Computed values

monoclinic zirconium(IV) oxide [P2_1/c], H_i–V_O pair, charge -2, spin 1/2, on the O site with 4 Zr at a mean 2.21 Å, about C1 symmetry, nucleus: H with 2 Zr at 1.98 to 2.07 Å and 1 O at 2.27 Å, part of the defect, 3.49 Å from the atom with the most spin by DD-PBE0 on HSE06 geometries -> ¹H isotropic hyperfine coupling constant 3.38 MHz, T(¹H) (A∥ = A_iso + 2T) 1.77 MHz, Voronoi spin population of the atom 0.018 electrons
wurtzite gallium mononitride [P6_3mc], H_i–P_N pair, charge 0, spin 1/2, about Cs symmetry, nucleus: H with 1 P at 1.69 Å, part of the defect and with the most spin by PBEsol on HSE06 geometries (remark: this charge is never the stable one) -> ¹H isotropic hyperfine coupling constant 595 MHz, T(¹H) (A∥ = A_iso + 2T) 2.39 MHz, Voronoi spin population of the atom 0.323 electrons
monoclinic hafnium(IV) oxide [P2_1/c], H_i–Si_Hf pair, charge 0, spin 1/2, about C1 symmetry, nucleus: H with 1 O at 1.00 Å, part of the defect, 1.9 Å from the atom with the most spin by DD-PBE0 on HSE06 geometries (remark: this charge is never the stable one) -> ¹H isotropic hyperfine coupling constant 1.26 MHz, T(¹H) (A∥ = A_iso + 2T) 37.5 MHz, Voronoi spin population of the atom 0.230 electrons
disilicon dinitride oxide [Cmc2_1], H_i–V_O pair, charge -2, spin 1/2, about C1 symmetry, nucleus: H with 1 Si at 1.56 Å, part of the defect, 1.56 Å from the atom with the most spin by DFT-HSE06 -> ¹H isotropic hyperfine coupling constant -20.2 MHz, T(¹H) (A∥ = A_iso + 2T) -3.58 MHz, Voronoi spin population of the atom 0.042 electrons, s-orbital spin population in the atom's PAW sphere -0.005 electrons, l = 1 component of the spin population in the atom's PAW sphere 0.001 electrons
4H-carborundum, H_i–Al_Si pair, 4H polytype, charge -1, spin 1/2, on the quasi-cubic site of Si, about Cs symmetry, nucleus: H with 3 Si at 1.94 to 2.02 Å and 3 C at 2.06 to 2.12 Å, part of the defect and with the most spin by DD-PBE0 on HSE06 geometries (remark: this charge is never the stable one) -> ¹H isotropic hyperfine coupling constant 994 MHz, T(¹H) (A∥ = A_iso + 2T) 0.82 MHz, Voronoi spin population of the atom 0.462 electrons
alpha-aluminum(III) oxide, H_i–Ge_Al pair, charge -1, spin 1/2, about C3 symmetry, nucleus: H with 1 Ge at 1.48 Å and 1 Al at 1.84 Å, part of the defect, 1.48 Å from the atom with the most spin by DFT-HSE06 -> ¹H isotropic hyperfine coupling constant 139 MHz, T(¹H) (A∥ = A_iso + 2T) 2.70 MHz, Voronoi spin population of the atom 0.060 electrons, s-orbital spin population in the atom's PAW sphere 0.035 electrons
alpha-quartz SiO2 [P3221], Hf on Si's site next to interstitial H, charge 0, spin 1/2, about C1 symmetry, nucleus: H with 6 O at 2.30 to 2.53 Å and 1 Hf at 2.34 Å, part of the defect and with the most spin by DFT-HSE06 (remark: this charge is never the stable one) -> ¹H isotropic hyperfine coupling constant 1397 MHz, T(¹H) (A∥ = A_iso + 2T) 5.03 MHz, Voronoi spin population of the atom 0.810 electrons, s-orbital spin population in the atom's PAW sphere 0.373 electrons, l = 1 component of the spin population in the atom's PAW sphere 0.001 electrons
β-Si3N4 [P63/m], interstitial H next to interstitial H, charge -1, spin 1/2, about Cs symmetry, nucleus: H with 1 H at 0.74 Å, part of the defect, 2.84 Å from the atom with the most spin, mean of 2 alike by PBEsol on HSE06 geometries (remark: this charge is never the stable one) -> ¹H isotropic hyperfine coupling constant -0.34 MHz, T(¹H) (A∥ = A_iso + 2T) 1.89 MHz, Voronoi spin population of the atom 0.000 electrons
ordered Hf0.5Zr0.5O2 [Pc], O_i–H_i pair, polar orthorhombic phase, Hf and Zr in alternate (001) planes, charge 0, spin 1/2, about C1 symmetry, nucleus: H with 1 O at 0.99 Å and 1 Zr at 2.27 Å, part of the defect, 3.2 Å from the atom with the most spin by PBEsol on HSE06 geometries (remark: this charge is never the stable one) -> ¹H isotropic hyperfine coupling constant 4.90 MHz, T(¹H) (A∥ = A_iso + 2T) 2.44 MHz, Voronoi spin population of the atom 0.004 electrons